Computed values

Ba<sub>3</sub>LaO<sub>12</sub>Ti<sub>4</sub> (R32, no. 155) was studied in DFT (r2SCAN), where its total magnetic moment per atom equals 0.00 μB/atom.
Ba<sub>3</sub>Pt (P-3m1, no. 164) was studied in r2SCAN+rVV10, where its total magnetic moment per atom equals 0.02 μB/atom.
Within r2SCAN+rVV10, BiSbTe3 (R3m) is found to have a total magnetic moment per atom of 0.00 μB/atom.
Within r2SCAN+rVV10, Cu2SeS (P-4m2) is found to have a total magnetic moment per atom of 0.00 μB/atom.
Within r2SCANh, double perovskite Ba<sub>2</sub>MgO<sub>6</sub>W is found to have a total magnetic moment per atom of 0.00 μB/atom.
Within hybrid DFT (HSE06), In2Ge2O7 (Fd-3m) is found to have a total magnetic moment per atom of 0.00 μB/atom.
Within hybrid DFT (HSE06), Ca<sub>3</sub>Ge<sub>2</sub>Hf<sub>2</sub>Mo<sub>3</sub>O<sub>20</sub> (C2/c, no. 15) is found to have a total magnetic moment per atom of 0.00 μB/atom.
Zr3AsS5 (C2/m) was studied in r2SCAN+rVV10, where its total magnetic moment per atom equals 0.00 μB/atom.